With WC, we obtain for Mg2BN2Cl in C2/c an electron effective mass of 0.37 m_e.
Calculations on InLi2NaP2 in P-3m1 with PBEsol+SOC yield an electron effective mass of 0.38 m_e.
Calculations on CdCa2IBr5 in Cm with r²SCAN+D3(BJ) yield an electron effective mass of 0.40 m_e.
With vdW-DF-cx, we obtain for Ca4GeS5 in I4 (remark: doubtful) an electron effective mass of 0.43 m_e.
With optB86b-vdW, we obtain for ThMgBr6 in C2/m an electron effective mass of 1.48 m_e.
With r²SCAN+D3(BJ)-ATM, we obtain for KHI2 in I4/mcm an electron effective mass of 0.77 m_e.
With PBEsol, we obtain for LuYRbF7 in Amm2 an electron effective mass of 0.55 m_e.
With LDA, we obtain for LuWN3 in R3c an electron effective mass of 0.53 m_e.
With r2SCAN, we obtain for CuSrH3 in Cmc21 an electron effective mass of 0.58 m_e.
Calculations on ordered Mg0.5Cd0.5Ga2O4 in F-43m with LDA yield an electron effective mass of 0.24 m_e.
Calculations on AuLaOS in P4/nmm with PBEsol yield an electron effective mass of 0.20 m_e.
Calculations on AuKI2 in C2/m with PBEsol yield an electron effective mass of 0.34 m_e.
With WC, we obtain for ordered Mg0.5Hg0.5Te in P3m1 an electron effective mass of 0.04 m_e.
With LMBJ, we obtain for Ti2LaKO6 in C2/m (remark: doubtful) an electron effective mass of 3.64 m_e.
With r²SCAN+rVV10, we obtain for Sc2MgSe4 in R-3m an electron effective mass of 2.19 m_e.
With rev-vdW-DF2, we obtain for PbSr2S4 in P21/m an electron effective mass of 0.38 m_e.